DFT results

Compound; Symmetry; System; Theory; Remark; Result
amorphous mixed oxide of indium, gallium and zinc in the atomic proportions 2:3:1; -; Ga atom (bonded to 4 O at 1.82 to 1.86 Å), defect-free, quenched sample 4; r2SCAN with semicore states; "such values missed their lab check; a learned potential made the glass"; gallium-71 quadrupolar coupling C_Q -5.0 MHz
amorphous InZnO_x (In/Zn = 2/1); -; "O atom (bonded to 3 In and 1 Zn; 3.05 Å from the defect) at an O vacancy with one H 3.8 Å away (charge -1; as H on metal; the missing O was bonded to 3 In and 1 Zn; the metals nearest to the vacant site are Zn at 1.8 Å, In at 1.8 Å, In at 2.2 Å, Zn at 2.9 Å and In at 3.2 Å)"; DFT (r2SCAN); "not checked against measurements; a learned potential made the glass; it may ionize in a larger cell; metals trap two of the electrons, and in HSE06 such forms are almost never as stable as charge +1; without the cell's charged background, about 0.2 eV higher per unit of positive charge; with the core hole its sign may differ"; "initial-state O 1s core-level shift (CLS) from the mean O binding energy in the defect-free film -0.13 eV; O 1s binding energy shift in the initial-state approximation, relative to the same atom without the defect 0.25 eV"
zinc-blende GaAs; No. 216; Cr_Ga defect, charge -1, spin 2, about Cs symmetry, nucleus: Ga with 4 As at 2.43 to 2.47 Å, 3.99 Å from the atom with the most spin, mean of 2 alike; r2SCAN on HSE06 geometries; -; Voronoi spin population of the atom 0.019 electrons
Os; No. 194; K_Os defect; DFT (r2SCAN); -; "q_Bader(K) 0.49 e; magnetic moment on the K atom 0 μ_B; relaxation volume ΔV_rel 7.8 Å^3; shortest potassium-osmium distance 2.78 Å"
bare Mo(110); -; "band of the rock of CH3 bonded to In and Mo (mixed with the Mo-C stretch of CH3 bonded to In and Mo; the lower in wavenumber of 2 such; one mode per cell) at the reacting site after the step InMe3 → InMe2* + Me*, 1.1 nm² cell"; r2SCAN+rVV10; "such values missed their lab check in r2SCAN+rVV10; the product may have lower forms"; "harmonic frequency 519 cm^-1; harmonic frequency with H replaced by D 412 cm^-1"
amorphous GaZnO_x (Ga/Zn = 1/2); -; O atom (neighbours Ga at 1.80 Å (which has 4 O), Zn at 1.91 Å (4 O), Zn at 1.92 Å (4 O)), defect-free, quenched sample 5, 1 eV broadening, energy scale calibrated to ZnO's measured peak; LAK with a full core hole on r2SCAN geometries; "such values missed their lab check; a learned potential made the glass"; "O K-edge absorption onset at a cross section of 0.25 Mb 532.13 eV; center of gravity of the O K-edge absorption from 528 to 548 eV 539.05 eV; E_peak (O K-edge XAS, peak 1 of 2) 533.7 eV; O K-edge absorption peak energy (2nd of 2 peaks) 537.9 eV"
additional Cl atom in a-W2C; -; mean over cells, without zero-point energy; DFT (r2SCAN); "not checked against measurements; the glass itself settled at a saddle, which makes this unsure; a most stable site has a host atom moved to another place, and a lower one may have been missed; a site's energy may be too low, if the glass itself settled; for H in metallic glasses such barriers are mostly above the measured ones; a learned potential made the glass"; activation energy of the diffusion coefficient 3.89 eV
Pt2Si; I4/mmm; free-standing 0.63 nm diameter [100] nanowire, 8 atoms per repeat, as Pt5Si3; PBEsol on rescaled r2SCAN geometries; "not checked against measurements; partly reconstructed from the ideal cut"; "formation energy per atom relative to the bulk compound at 0 K (chemical potential of excess atoms taken from silicon in the diamond structure) 1.098 eV per atom; nominal-area surface energy γ (0 K, excess atoms at the chemical potential of bulk Si in the diamond structure) 1.81 J m-2"
WN; Pm-3m; F migration by the interstitial mechanism, at rest F takes a site of N and pushes that atom out, under 1 bar of F2, as if the solution stayed dilute and no compound formed; r2SCAN+rVV10 + harmonic transition-state theory on rescaled r2SCAN geometries and vibrations; "not checked against measurements; the lowest interstitial has a host atom off its site, which may take a high barrier to reach; in the undisturbed crystal it would dissolve less, bind to vacancies much more strongly and perhaps move faster; a lower path may have been missed; reaching this path from the most stable site may cost more; beyond the dilute limit, so only a formal value"; "log10 P (permeability in atoms/m/s, T = 400 °C) -7.9; log10 P (permeability in atoms/m/s, T = 800 °C) 1.9"
Ti(C6H6)2 adsorbed on the Ti-precovered Si-terminated C54-TiSi2(111) surface (17.6 Ti/nm²); -; 1.82 nm² cell; RPBE//rev-vdW-DF2; "the same calculation in rev-vdW-DF2 missed its lab check on clean surfaces; it may split as it lands"; "adsorption energy E_ads (negative = bound) -0.93 eV; shift in adsorption energy vs. the clean surface (positive if weaker) -1.17 eV"
bare β-Ga2O3(010); -; "etch step *GaCl2 + HCl(g) → *GaCl2-Cl + H (on 1 O), where Cl is shared with Ga (HCl splitting its H-Cl bond; once the site has reacted with 2 HCl), 1.37 nm² cell"; HSE06-D3(BJ)//r2SCAN+rVV10; "not checked against measurements; other bonds change too; the surface is metastable, as it has a lower form"; ΔE (separated reactants → product) -1.75 eV
otherwise H-covered Ge(110); -; reaction GeH3SiH3(g) → GeH2SiH3* + H* (dissociative adsorption) at two bonded surface atoms (bare Ge and bare Ge), 1.36 nm² cell; transition-state theory on RPBE//r2SCAN+rVV10; r2SCAN+rVV10 missed its lab check on barriers; "log10 r (r in s⁻¹ per free site), from the gas phase at 1 Torr and 300 °C -7.4; log10 r (r in s⁻¹ per free site), from the gas phase at 1 Torr and 400 °C -6.1; log10 r (r in s⁻¹ per free site), from the gas phase at 1 Torr and 500 °C -5.1"
Si(001) surface with a 2×1 surface unit cell and Br termination; -; neutral Pb atom on Si's site, 2.36 nm² cell; r2SCAN+rVV10; this method missed its lab check; segregation energy from layer 9 to layer 6, negative if favorable -0.02 eV
cubic Y2O3; No. 206; (Ca_Y–Si_Y) defect complex, in its lowest form at each charge; DFT (r2SCAN); "the pair may not be bound; its two charges lie on unlike sites or axes; not checked against measurements"; "trap level Et − Ev (0/2-) 4.24 eV; rate of change with pressure of ET − EV for the (0/-2) level 43 meV/GPa; pressure derivative of the (0/-2) level depth below the conduction-band minimum -16 meV/GPa"
amorphous mixed oxide of indium, gallium and zinc in the atomic proportions 2:1:2; -; "In atom (neighbours O at 2.05, 2.17, 2.17 and 2.28 Å; H at 1.77 Å; nearest metal Zn at 2.99 Å; 1.77 Å from the defect) at an O vacancy with one H 2.2 Å away (charge -1; as H on metal; the missing O was bonded to 3 In and 1 Ga; the metals nearest to the vacant site are Ga at 1.6 Å, In at 2.2 Å, In at 2.5 Å, In at 2.5 Å and Ga at 3.4 Å)"; DFT (r2SCAN); "not checked against measurements; a learned potential made the glass; it may ionize in a larger cell; metals trap two of the electrons, and in HSE06 such forms are almost never as stable as charge +1; without the cell's charged background, about 0.2 eV higher per unit of positive charge; with the core hole its sign may differ"; "initial-state In 1s core-level shift (CLS) from the mean In binding energy in the defect-free film 0.13 eV; In 1s binding energy shift in the initial-state approximation, relative to the same atom without the defect 0.52 eV"
AlN(10-10), with one OH on each top Al and one H on each top N; -; "Si atom (in Cl5Si2; bonded to 3 Cl and Si) of the adsorbed product of the step O-H* + Si2Cl6 → O-Si(SiCl3)Cl2* + HCl (SiCl3 = trichlorosilyl), coverage 1.08 per nm²"; r2SCAN ΔSCF on r2SCAN+rVV10 geometries; "its lab check passed, but had no case like this; the surface is metastable, as it has a lower form; the product may have lower forms"; EB(Si 2p3/2) (adsorbate-free surface E_vac = 0, calibrated to one experimental line) 107.77 eV